Crystal; Space group; Case; Theory; Theoretical band gap [eV]; lab value
hcp Cd; P63/mmc; (0001) surface, 7.9 Å film; PBEsol+D3(BJ); 0.00; bulk Cd (P63/mmc): band gap = 0 eV (a metal, no gap)
Y₂AsPO₈; I4̄m2; -; rSCAN; 5.00; -
HfSiO₄; P2; -; r2SCAN0; 7.47; HfSiO4 (amorphous): band gap = 6.0 eV
InAlTe₂; -; nanosheet; HSE06@PBE; 2.10; -
FeMoSi₂ (0 0 1); P2₁; 4.7 Å film; vdW-DF-C09; 0.00; -
ThNi (1 0 0); Pnma; 6.9 Å film; PBEsol; 0.00; -
α-MoSi₂ (0 0 1); -; 3.9 Å film; LDA; 0.00; -
MgS; P6₃mc; -; LDA; 3.36; -
AgCl; -; (001) film, about 11 Å thick, with Li for the outermost Ag; PBEsol; 1.94; -
NiAs-type CrTe; P63/mmc; (10-10) surface, 10.7 Å film; PBE; 0.00; bulk CrTe (B8_1 (NiAs type), P63/mmc): band gap = 0 eV (metallic, no gap)
h-BN-type MgO (101̄0); -; 15.2 Å film; HSE06; 4.52; bulk MgO (Fm-3m): band gap = 7.7 eV (direct, optical)
ZnO (101̄0); -; 11.4 Å film; vdW-DF-cx; 0.89; bulk ZnO (wurtzite, P63mc): band gap = 3.2 eV
BiSbTe₃; R3m; nanosheet, 2 layers; PBE+D3(BJ); 0.45; -
CdI2-type HfS₂; -; nanosheet, 2 layers; optB86b-vdW; 1.22; bulk HfS2 (P-3m1): band gap = 1.9 eV
Mo₂S₃Te; Cm; nanosheet, 1 layer; HSE06@PBE; 2.00; -
Fe₂CoPd; P4/mmm; -; WC; 0.00; -